## 4H-silicon carbide, substitutional vanadium impurity at the silicon site complexed with a substitutional fluorine impurity at the carbon site, 4H, +2 charge state, spin-1, hk configuration (C on h, Si on k), approximate C1 symmetry
PBEsol on HSE06 geometries results
summed spin population Σρ(C): 0.03 electrons
summed spin population Σρ(F): 0.06 electrons
summed spin population Σρ(Si): 0.15 electrons
summed spin population Σρ(V): 1.75 electrons

## C (space group Fd-3m), Pt on C's site, charge +1, spin 1/2, about C3v symmetry
PBEsol on HSE06 geometries results
summed spin population Σρ(C): 0.77 electrons
summed spin population Σρ(Pt): 0.23 electrons